DFT results

1. glassy InGaZnO4, O atom (bonded to 1 In, 1 Ga and 2 Zn; 3.60 Å from the defect) at an O vacancy (charge +2; the missing O was bonded to 1 Ga and 3 Zn; nearest metals Zn at 2.1 Å, Zn at 2.1 Å, Ga at 2.1 Å, Zn at 2.3 Å and Ga at 3.1 Å): r²SCAN (remark: not checked against measurements; a learned potential made the glass; without the cell's charged background, about 0.2 eV higher per unit of positive charge; with the core hole its sign may differ) initial-state contribution to the O 1s binding energy shift from the average over O atoms in the defect-free film 0.12 eV, O 1s binding energy shift in the initial-state approximation, relative to the same atom without the defect -0.14 eV